compound; space group; case; theory; remark; result
hexagonal RhCo; No. 187; +2.4% biaxial strain in the (10-10) plane; PBEsol; -; "c lattice constant 4.237 Å; volumetric mass density 10.59 g/cm^3; mean nearest-neighbour distance 2.602 Å; shortest bond length from Rh to its first coordination sphere 2.602 Å; longest Rh bond length in the first coordination shell 2.683 Å; strain perpendicular to the (10-10) plane -1.587 %"
hexagonal Na2S; No. 194; -; PBE; doubtful; c lattice constant 6.643 Å
trigonal ordered CuAl0.5Ga0.5O2; No. 164; -0.8% biaxial strain in the (10-10) plane; PBE; -; "c lattice constant 11.41 Å; volumetric mass density 5.569 g/cm^3; mean nearest-neighbour distance 1.888 Å; shortest bond length from Ga to its first coordination sphere 1.987 Å; longest Ga bond length in the first coordination shell 2.000 Å; strain perpendicular to the (10-10) plane 0.545 %"
hexagonal CuFe; No. 187; -3% biaxial strain in the (10-10) plane; PBEsol; -; "c lattice constant 4.103 Å; volumetric mass density 9.103 g/cm^3; mean nearest-neighbour distance 2.399 Å; shortest bond length from Cu to its first coordination sphere 2.399 Å; longest Cu bond length in the first coordination shell 2.517 Å; strain perpendicular to the (10-10) plane 3.302 %"
tetragonal ordered W0.75Mo0.25O3; No. 75; +0.75% biaxial strain in the (001) plane; PBE; doubtful; c lattice constant 8.101 Å
trigonal SnMoSSe3; No. 156; -; PBE+D3(BJ); doubtful; c lattice constant 12.49 Å
tetragonal ordered Hf0.5Zr0.5GeO4; No. 82; +2% biaxial strain in the (100) plane; PBE; -; "c lattice constant 10.86 Å; volumetric mass density 6.848 g/cm^3; mean nearest-neighbour distance 1.867 Å; shortest bond length from Ge to its first coordination sphere 1.809 Å; longest Ge bond length in the first coordination shell 1.817 Å; strain perpendicular to the (100) plane -1.520 %"
hexagonal Mo3ReS8; No. 187; -1% uniaxial strain along [11-20]; PBE+D3(BJ); -; "c lattice constant 24.03 Å; volumetric mass density 5.950 g/cm^3; mean nearest-neighbour distance 2.395 Å; shortest bond length from S to its first coordination sphere 2.393 Å; longest S bond length in the first coordination shell 2.402 Å; mean ε_trans 0.174 %"